| crystal | space group | system | theory | result |
|---|---|---|---|---|
| ordered CdS0.5Se0.5 | I-42d | - | HSE06 hybrid DFT | a 6.016 Å; cell parameter along the c axis 12.01 Å; D_calc 5.130 g cm⁻³; average distance from each atom to its closest neighbor 2.580 Å; shortest nearest-neighbor distance 2.555 Å |
| BiAt | C2/m | P on the Bi site (PBi) (5-fold site), 1 out of 12 | r²SCAN+D3(BJ) | a 15.17 Å; lattice parameter b 4.382 Å; cell parameter along the c axis 10.72 Å; average bond length at the dopant site (5 nearest neighbors) 2.887 Å; relative change in volume per atom -2.100 % |
| NbTi5CN5 | P3m1 | - | r2SCAN meta-GGA | a 3.016 Å; cell parameter along the c axis 14.92 Å |
| ordered Sn0.6Ge0.4Se2 | P-3m1 | - | rVV10 | a 3.907 Å; cell parameter along the c axis 28.81 Å |
| cubic Rb2PdI6 | - | K substituting for Rb, 1 in 8 | r2SCAN meta-GGA | a 11.32 Å; average bond length at the dopant site (12 nearest neighbors) 3.986 Å; relative change in volume per atom -0.359 % |
| Al8Zr3Y | P3m1 | Na on the Zr site (NaZr) (next to 12 Al, 3 Y and 1 Zr), 1 out of 9 | DFT (PBEsol) | a 5.311 Å; cell parameter along the c axis 8.872 Å; average bond length at the dopant site (16 nearest neighbors) 3.224 Å; relative change in volume per atom 0.769 % |
| Zn2AuCa | - | (010) surface slab, film thickness ~10 Å, plane indexed on the ordered lattice | DFT (PBEsol) | a 4.491 Å; lattice parameter b 6.784 Å; average distance from each atom to its closest neighbor 2.659 Å; out-of-plane distance between the outermost atoms 8.191 Å |
| Fe4Mn3 | I4/mmm | - | r2SCAN meta-GGA | a 2.808 Å; cell parameter along the c axis 20.15 Å; D_calc 8.114 g cm⁻³; average distance from each atom to its closest neighbor 2.434 Å; shortest nearest-neighbor distance 2.379 Å |
| CuAg2SiS4 | I-4 | Co on the Cu site (CoCu), 1 out of 4 | DFT (PBEsol) | a 5.503 Å; cell parameter along the c axis 10.27 Å; average bond length at the dopant site (4 nearest neighbors) 2.195 Å; relative change in volume per atom -0.218 % |
| TiSi2C3 | Cm | Bi substituting for Si (site 1 of 4), 1 in 16 | r2SCAN meta-GGA | a 16.76 Å; lattice parameter b 3.189 Å; cell parameter along the c axis 5.165 Å; average bond length at the dopant site (4 nearest neighbors) 2.214 Å; relative change in volume per atom 2.624 % |
| stannite SnHgCu2S4 | - | Au on the Hg site (AuHg), 1 out of 4 | r2SCAN meta-GGA | a 5.551 Å; cell parameter along the c axis 10.96 Å; average bond length at the dopant site (4 nearest neighbors) 2.488 Å; relative change in volume per atom -1.087 % |
| Pd5Ca6 | C2/m | Au on the Pd site (AuPd) (site 1 of 3), 1 out of 15 | r2SCAN meta-GGA | a 8.614 Å; lattice parameter b 14.90 Å; cell parameter along the c axis 4.967 Å; average bond length at the dopant site (8 nearest neighbors) 3.079 Å; relative change in volume per atom 0.569 % |
| Mg2OS | Pmmn | P substituting for S, 1 in 8 | HSE06 hybrid DFT | a 3.487 Å; lattice parameter b 4.028 Å; cell parameter along the c axis 7.911 Å; average bond length at the dopant site (7 nearest neighbors) 2.710 Å; relative change in volume per atom 0.582 % |
| MgYbGa4 | P-6m2 | Sr substituting for Yb, 1 in 6 | r2SCAN meta-GGA | a 4.366 Å; cell parameter along the c axis 7.003 Å; average bond length at the dopant site (14 nearest neighbors) 3.221 Å; relative change in volume per atom 1.768 % |
| Si5CGe4 | I-4 | vanadium on the Si site (next to 1 C), 1 out of 15 | r2SCAN meta-GGA | a 8.375 Å; cell parameter along the c axis 5.289 Å; mean dopant–nearest-neighbour distance 2.008 Å; relative change in volume per atom 0.455 % |
| AlAg2Ba | P6_3/mmc | - | r2SCAN meta-GGA | a 4.630 Å; cell parameter along the c axis 11.59 Å |